When Mo4S5Se3 [P3m1] is calculated with GFN1-xTB (tight binding) (remark: doubtful: it relaxed to a cell whose proportions differ from the given one's by over 8%), the computed energy of the lowest unoccupied state relative to the highest occupied state is 0.000 eV.
When a neutral missing arsenic atom (site 2 of 4) in Ga<sub>7</sub>P<sub>3</sub>As<sub>4</sub> [R3m, #160] (42-atom supercell) is calculated with HSE12s, the computed energy of the lowest unoccupied state relative to the highest occupied state is 0.000 eV.
We ran hybrid DFT (HSE06) on neutral antisite yttrium on the vanadium sublattice in scheelite-type yttrium orthovanadate [I4<sub>1</sub>/a, #88] (24-atom supercell) and found that its computed energy of the lowest unoccupied state relative to the highest occupied state is 1.718 eV, its net spin magnetic moment per cell is 2 Bohr magnetons and its largest local spin magnetic moment μ<sub>spin</sub> is 0.510 Bohr magnetons.
When a lutetium-for-tellurium substitution (next to 3 As) in Ge<sub>2</sub>As<sub>2</sub>Te<sub>5</sub> [P-3m1, #164] (doped with 20% lutetium) is calculated with hybrid DFT (HSE06), the computed energy of the lowest unoccupied state relative to the highest occupied state is 0.000 eV.
When SrV<sub>2</sub>O<sub>5</sub> [P2<sub>1</sub>/m, #11] is calculated with hybrid DFT (HSE06), the computed energy of the lowest unoccupied state relative to the highest occupied state is 3.308 eV and the largest local spin magnetic moment μ<sub>spin</sub> is 0.783 Bohr magnetons.
We ran hybrid DFT (HSE06) on a neutral missing antimony atom (next to 2 Al and 2 In) in ordered In<sub>0.5</sub>Al<sub>0.5</sub>As<sub>0.5</sub>Sb<sub>0.5</sub> [Pm, #6] (24-atom supercell) and found that its computed energy of the lowest unoccupied state relative to the highest occupied state is 0.000 eV.
We ran OFR2 on Ga<sub>7</sub>BAs<sub>4</sub>Sb<sub>4</sub> [Amm2, #38] and found that its computed energy of the lowest unoccupied state relative to the highest occupied state is 0.136 eV.
We ran hybrid DFT (HSE06) on Y4ZnSe3 [Pm-3m] and found that its computed energy of the lowest unoccupied state relative to the highest occupied state is 0.000 eV.
We ran DFT (r2SCAN) on a phosphorus-for-oxygen substitution (site 1 of 7) in Y<sub>3</sub>TaO<sub>7</sub> [P-1, #2] (1/28 substitution) and found that its computed energy of the lowest unoccupied state relative to the highest occupied state is 1.103 eV.
When an indium-for-mercury substitution (next to 4 Se) in ordered Cd<sub>0.2</sub>Hg<sub>0.8</sub>S<sub>0.2</sub>Se<sub>0.8</sub> [F222, #22] (1/12 substitution) is calculated with hybrid DFT (HSE06), the computed energy of the lowest unoccupied state relative to the highest occupied state is 0.000 eV.
When ordered In<sub>0.6</sub>Ga<sub>0.4</sub>As<sub>0.4</sub>Sb<sub>0.6</sub> [F222, #22] is calculated with hybrid DFT (HSE06), the computed energy of the lowest unoccupied state relative to the highest occupied state is 0.187 eV.
We ran PBE0 on N substituting for O (next to 2 Cd, 2 Mg and 2 Zn) in MgCdZn2O4 [Cmmm] (1 in 16) and found that its computed energy of the lowest unoccupied state relative to the highest occupied state is 1.987 eV, its net spin magnetic moment per cell is 1 Bohr magnetons and its largest local spin magnetic moment μ<sub>spin</sub> is 0.642 Bohr magnetons.
When neutral antisite lead on the selenium sublattice (next to 4 Pb and 2 Sn) in Pb<sub>5</sub>Sn<sub>2</sub>Se<sub>7</sub> [P-1, #2] (28-atom supercell) is calculated with hybrid DFT (HSE06), the computed energy of the lowest unoccupied state relative to the highest occupied state is 0.000 eV.
When Ga substituting for Sn (site 2 of 2) in MgGeSn2O6 [R3] (1 in 8) is calculated with evGW@r²SCAN, the computed energy of the lowest unoccupied state relative to the highest occupied state is 2.142 eV.
When a titanium-for-calcium substitution in cubic calcium metasilicate perovskite (1/8 substitution) is calculated with HISS, the computed energy of the lowest unoccupied state relative to the highest occupied state is 4.581 eV, the net spin magnetic moment per cell is 2 Bohr magnetons and the largest local spin magnetic moment μ<sub>spin</sub> is 1.734 Bohr magnetons.
When an antimony-for-tellurium substitution (site 2 of 4) in Cd<sub>3</sub>STe<sub>2</sub> [P1, #1] (1/8 substitution) is calculated with DFT (r2SCAN), the computed energy of the lowest unoccupied state relative to the highest occupied state is 0.000 eV.